[DFT (PBE)] F–Si(O)–O–Si–NH₂ dimer under +1% strain: steric and strain contribution to the energy = 0.23 eV per dimer, electron removal energy = 5.24 eV
[DFT (PBE)] Si–CH₂–Si dimer capped with NC on the left and H on the right and strained by −1%: steric and strain contribution to the energy = 0.37 eV per dimer, electron removal energy = 6.35 eV
[DFT (PBE)] H₃CO-Si-CH₂-Si-NH₂ dimer configuration (strain ε = −1%): steric and strain contribution to the energy = 0.69 eV per dimer, electron removal energy = 3.41 eV
[DFT (PBE)] +1%-strained surface terminated by H₃CO–Si–Si(O)–CH₃ dimers: steric and strain contribution to the energy = 1.14 eV per dimer, electron removal energy = 4.12 eV
[DFT (PBE)] Si dimer terminated by F on the left atom and H on the right at a strain of +2%: steric and strain contribution to the energy = 0.12 eV per dimer, electron removal energy = 5.40 eV
[DFT (PBE)] CH₂-bridged dimer F-Si(O)-CH₂-Si-Br (strain = +1%): steric and strain contribution to the energy = 1.17 eV per dimer, electron removal energy = 5.35 eV
[DFT (PBE)] HO–Si(NH)–O–Si(O)–OCH3 dimers at +2% strain: steric and strain contribution to the energy = 0.71 eV per dimer, electron removal energy = 4.45 eV
[DFT (PBE)] Si(O)(O)–O–Si dimer terminated by HO (left) and OH (right) under +1% strain: steric and strain contribution to the energy = -0.26 eV per dimer